First-principles data

Q: What does r2SCAN meta-GGA give for ZnSc9N10 (R3m)?
A: The density is 4.42 g/cm³, the energy above competing phases is 77 meV/atom, the cohesive energy is 6.17 eV/atom and the states at Fermi level is 0.21 per eV per atom.

Q: What does r2SCAN meta-GGA give for HgP2 (Pna21, No. 33)?
A: The density is 6.31 g/cm³ and the cohesive energy is 2.43 eV/atom.

Q: What does r2SCAN meta-GGA give for Fe4GaGeTe3 (P-3m1, No. 164)?
A: The density is 6.07 g/cm³, the energy above competing phases is 43 meV/atom, the cohesive energy is 3.72 eV/atom and the states at Fermi level is 0.33 per eV per atom.

As measured, BN (cubic (β), F-43m) has a density of 3480 kg/m³. As measured, BN (cubic, F-43m) has a cohesive energy of 309 kcal/mol, or 6.7 eV per atom (four-coordinate structure).
Q: What does r2SCAN meta-GGA give for boron nitride (Pm, No. 6)?
A: The density is 2.17 g/cm³, the energy above competing phases is 45 meV/atom and the cohesive energy is 6.82 eV/atom.

Q: What does HSE06 hybrid DFT give for ZnWN2 (P63/mmc, No. 194)?
A: The density is 10.11 g/cm³ and the energy above competing phases is 95 meV/atom.

Task: estimate the r2SCAN+rVV10 result for Zn2GeTe4 (I-4, No. 82).
Answer: density 5.72 g/cm³, energy above competing phases 15 meV/atom and cohesive energy 2.80 eV/atom

Q: What does r2SCAN meta-GGA give for CaV4O11 (Cmcm, No. 63)?
A: The density is 3.00 g/cm³, the energy above competing phases is 18 meV/atom and the cohesive energy is 5.90 eV/atom.

Task: estimate the r2SCAN meta-GGA result for ordered Hf0.5Zr0.5Se (P-6m2, No. 187).
Answer: density 9.00 g/cm³, energy above competing phases -1 meV/atom, cohesive energy 5.72 eV/atom and states at Fermi level 0.07 per eV per atom